crystal; space group; system; functional; remark; result
Al2Ti; Cmmm; vacancy–N complex (V_{Al}–N_{i}), vacancy on the 2d Al site, in a hole beside the vacant site, with the a axis shorter than b; DFT (PBEsol); not checked against measurements; "defect formation energy relative to the lowest-energy N site at the Al-rich limit where a native defect becomes spontaneous 1.97 eV; defect formation energy relative to the lowest-energy N site at the Ti-rich limit where a native defect becomes spontaneous 1.24 eV; E_f − E_f,min for N sites at mid-range chemical potentials 1.60 eV"
Al2Pt; Fm-3m; vacancy–N complex (V_{Al}–N_{i}); r2SCAN meta-GGA; "not checked against measurements; a lower pair with a displaced host atom isn't counted; only metastable, as the same atoms are lower as a pair"; "defect formation energy relative to the lowest-energy N site at the Pt-rich limit where a native defect becomes spontaneous 2.00 eV; defect formation energy relative to the lowest-energy N site at the Al-rich limit where a native defect becomes spontaneous 3.86 eV; E_f − E_f,min for N sites at mid-range chemical potentials 2.75 eV"
AlAu; P2_1/m; rearranged defect that started as N on the Au site, begun on the 2e Au site whose nearest neighbor is Al at 2.59 Å, cell with β = 92°; r2SCAN meta-GGA; "not checked against measurements; a lower pair with a displaced host atom isn't counted; a host atom left its site as it relaxed"; "defect formation energy relative to the lowest-energy N site at the Au-rich limit where a native defect becomes spontaneous 0.09 eV; defect formation energy relative to the lowest-energy N site at the Al-rich limit where a native defect becomes spontaneous 0.09 eV; E_f − E_f,min for N sites at mid-range chemical potentials 0.09 eV"
Ta; Im-3m; vacancy–N complex (V_{Ta}–N_{i}); RPBE; not checked against measurements; formation energy relative to the most stable N site 2.54 eV